Simulation summary

With r²SCAN, we obtain for an orthorhombic Mg5Al2(011) slab in Ibam a surface energy of 0.81 J/m².

Calculations on orthorhombic Y3SbTe2 in Immm with r2SCAN+rVV10 yield a formation energy of -1.54 eV per atom.